Simulation summary

## Nb₂MnPd (P4/mmm, tetragonal)
PET-OMat-S (machine-learned potential) results
bulk modulus K: 184 GPa

## SrCa₆Mg₂ (P4/mmm, tetragonal)
r2SCAN+SOC results
density of states within about 0.4 eV of the Fermi energy: 1.012 states/eV per atom

## Sc₂InN (P6₃/mmc, hexagonal)
r2SCAN+SOC results
density of states within about 0.2 eV of the Fermi energy: 0.534 states/eV per atom

## Ni₆InSn (P6̄m2, hexagonal), neutral interstitial boron atom, 24-atom cell, from the pure elements
SevenNet-l3i5 (machine-learned potential) results
formation energy: -0.85 eV

## Be12Mo (I4/mmm), neutral Be-on-Mo antisite, 52-atom cell, Mo-rich
HSE results
remark: doubtful: it includes the strain energy of another functional's geometry
formation energy: 3.04 eV

## In₂Bi₂Se₅ (P3̄m1, trigonal), neutral selenium-site vacancy (next to 6 In), 36-atom cell, from the pure elements
optB88-vdW results
remark: doubtful: it includes the strain energy of another functional's geometry
formation energy: 1.29 eV

## KRhSe₂(112̄0) (P3̄m1, trigonal), 9.6 Å film
WC results
ionization potential: 3.50 eV

## CoNi3 (Imm2), (100) surface, 6.1 Å film
LDA results
density of states within about 0.2 eV of the Fermi energy: 1.570 states/eV per atom
spin polarization near EF: -75.90 %
maximum atom-resolved spin moment: 1.938 μ_B

## ZrVAt₆ (P3̄1m, trigonal), neutral interstitial zirconium, 24-atom cell
MGGAC results
remark: doubtful
computed widest band gap in the vicinity of the Fermi level: 0.502 eV

## Ag₂GaGeTe₄ (I4̄, tetragonal), iron atom occupying a gallium lattice site, 1 in 4
MACE-MPA-0 (machine-learned potential) results
substitution energy: 0.93 eV

## CaZnIn (P31m, trigonal), nickel atom occupying a zinc lattice site, 1 in 9
GGA-PBEsol results
density of states within about 0.4 eV of the Fermi energy: 0.594 states/eV per atom

## ordered Ga₀.₂₅Al₀.₇₅P₀.₅As₀.₅ (Cmm2, orthorhombic)
r²SCAN results
unit-cell parameter a: 7.880 Å
length of lattice vector b: 7.880 Å
lattice parameter c: 5.574 Å

## Fr₂CuF₆ (Fm3̄m, cubic), neutral interstitial hydrogen atom, 36-atom cell
r2SCAN+rVV10 results
spin polarization near EF: 70.09 %
net magnetic moment of the simulation cell (spin only): 3.487 μ_B
maximum atom-resolved spin moment: 0.693 μ_B

## Fe3Al (Fm-3m), Cd substituting for Fe (next to 8 Fe), 1 in 24
SOGGA11 results
remark: doubtful
net magnetic moment of the simulation cell (spin only): 41.91 μ_B

## La₂CN₃Cl (Cmmm, orthorhombic)
HSEsol results
computed widest band gap in the vicinity of the Fermi level: 2.676 eV
computed energy of the lowest unoccupied state relative to the highest occupied state: 2.676 eV

## melilite-type Sr₂MnGe₂OS₆, indium atom occupying a germanium lattice site, 1 in 8
DD-r2SCANH results
remark: not the ground state
net magnetic moment of the simulation cell (spin only): 19 μ_B
maximum atom-resolved spin moment: 4.422 μ_B